First-principles data

Compound & Case & Method & Result \\
\hline
gaseous AsCl2Br & name: bromodichloroarsine & ωB97M-V//ωB97X-D3(BJ) & As(4p) character of the attached electron's orbital at the anion's equilibrium geometry 70 %; Cl(3p) character of the attached electron's orbital at the anion's equilibrium geometry 18 %; Br(4p) character of the attached electron's orbital at the anion's equilibrium geometry 11 %; r_rms of the extra electron's orbital in the relaxed anion 1.9 angstrom \\
gaseous As(vinyl)2 & name: divinylarsenic & ωB97M-V//ωB97X-D3(BJ) & As(4p) character of the attached electron's orbital at the anion's equilibrium geometry 69 %; C(2p) character of the attached electron's orbital at the anion's equilibrium geometry 30 %; r_rms of the extra electron's orbital in the relaxed anion 2.2 angstrom \\